Simulation summary

With r2SCAN, we obtain for Sc₄Rh₃Pd (space group P4/mmm) an ε_2 at 0.5 eV excluding the intraband (Drude) term of 92, an ε_2 at 0.75 eV excluding the intraband (Drude) term of 43, an ε_2 at 1 eV excluding the intraband (Drude) term of 24, an ε_2 at 1.25 eV excluding the intraband (Drude) term of 17, an ε_2 at 1.5 eV excluding the intraband (Drude) term of 14 and an ε_2 at 2 eV excluding the intraband (Drude) term of 9.6.
With r2SCAN, we obtain for Fe₃Rh₂ (space group I4/mmm) an ε_2 at 0.5 eV excluding the intraband (Drude) term of 22, an ε_2 at 0.75 eV excluding the intraband (Drude) term of 31, an ε_2 at 1 eV excluding the intraband (Drude) term of 20, an ε_2 at 1.25 eV excluding the intraband (Drude) term of 21, an ε_2 at 1.5 eV excluding the intraband (Drude) term of 25 and an ε_2 at 2 eV excluding the intraband (Drude) term of 25.
With r2SCAN, we obtain for Ag3Zn7 (space group C2/m) an ε_2 at 0.5 eV excluding the intraband (Drude) term of 43, an ε_2 at 0.75 eV excluding the intraband (Drude) term of 17, an ε_2 at 1 eV excluding the intraband (Drude) term of 20, an ε_2 at 1.25 eV excluding the intraband (Drude) term of 28, an ε_2 at 1.5 eV excluding the intraband (Drude) term of 27 and an ε_2 at 2 eV excluding the intraband (Drude) term of 18.
Calculations on Tl3In2Br6 (space group C2/m) with r²SCAN+rVV10 yield an ε_2 at 0.5 eV excluding the intraband (Drude) term of 0.00, an ε_2 at 0.75 eV excluding the intraband (Drude) term of 0.00, an ε_2 at 1 eV excluding the intraband (Drude) term of 0.00, an ε_2 at 1.25 eV excluding the intraband (Drude) term of 0.00, an ε_2 at 1.5 eV excluding the intraband (Drude) term of 0.02 and an ε_2 at 2 eV excluding the intraband (Drude) term of 2.3.